First-principles data

At the DFT-HSE06 level, the (10-10) surface of AmCl3 in P6_3/m (12.7 Å thin film) (remark: doubtful) shows an electron affinity χ of 5.5 eV.
At the DFT-r2SCAN level, the (0 0 1) surface of ScBiO3 in Pnma (11.1 Å thin film) shows an electron affinity χ of 2.6 eV.
According to r2SCAN+rVV10, a two-dimensional (2D) nanosheet of ZrW2O8 has an electron affinity χ of 5.2 eV.
At the r2SCAN+rVV10 level, the (0 1 0) surface of LiMnF4 in P2_1/c (11.6 Å thin film) shows an electron affinity χ of 5.7 eV.